Calculations on a free-standing (001) film of 6 cation layers cut from polar orthorhombic (Pca21) ZrO2 (polar axis c, 1×2 cell, with 2 × (OH⁻ added on the positive face and H⁺ added on the negative face), doped with 1 Mg for Zr and 1 O vacancy per 53 Å² cell, dopants in the outermost cation layer at the polarization's positive face) with LDA on r2SCAN+rVV10 geometries (remark: not checked against measurements; the doped film is only metastable; includes a lasting rearrangement of the host) yield a solution energy of Mg taking up rock-salt MgO and giving off monoclinic ZrO₂ of 0.601 eV per Mg.